First-principles data

Task: estimate the PET-OMAD-S (machine-learned potential) result for GaAlAsBi [P3m1].
Answer: volume per atom 27.0 Å3/atom

Q: What does DFT-PBEsol give for ordered Sc0.5In0.5N [P2/m] (remark: without LO-TO splitting)?
A: The ω_max(Γ) is 597 cm^-1.

Task: estimate the DFT-PBEsol result for Y3N2 [R-3m].
Answer: DOS near E_F (about ±0.2 eV) 0.650 states/eV per atom, free-carrier plasma energy averaged over all directions 2.981 eV, in-plane Drude plasma frequency 3.492 eV, intraband plasma energy for polarisation parallel to the c axis 1.507 eV, (ρλ)_avg over directions 18.36 10⁻¹⁶ Ω m² and basal-plane ρλ 13.34 10⁻¹⁶ Ω m²

Q: What does DFT (r2SCAN) give for ZnNi2Ga [P4/mmm] (remark: without LO-TO splitting)?
A: The ω_max(Γ) is 264 cm^-1.

Task: estimate the rVV10 result for As2Se3 [C2/m] (-1.5% uniaxial strain along [100]).
Answer: computed minimum direct energy gap 0.525 eV
Experimentally, unstrained As2Se3 (phase not stated) has a smallest direct gap of 2.0 eV (single crystal, 300 K, optical absorption).

Q: What does r2SCAN+D3(BJ) give for LiSeO3F [C2/m]?
A: The volume per atom is 13.4 Å3/atom.

Q: What does DFT (r2SCAN) give for CsHF [C2/m] (at 4.5 gigapascals) (remark: without LO-TO splitting)?
A: The ω_max(Γ) is 4165 cm^-1.

Q: What does DFT-PBEsol give for CdGeIn4O8 [R3m]?
A: The ΔH_f is -1.43 eV/atom.

Q: What does DFT (r2SCAN) give for Na2BeS2 [Ibam]?
A: The ΔH_f is -1.30 eV/atom.

Task: estimate the r2SCAN+D3(BJ) result for CdS [C2] (remark: doubtful).
Answer: highest Gamma-point phonon wavenumber of the calculated cell 285.4 cm^-1

Q: What does PET-OMAD-S (machine-learned potential) give for Sn2SiGe3 [Cm] (remark: without LO-TO splitting)?
A: The ω_max(Γ) is 362 cm^-1.

Task: estimate the DFT-PBEsol result for Lu2BiAsO8 [C2] (remark: doubtful).
Answer: hole effective mass m_h* harmonically averaged over directions 5.150 mₑ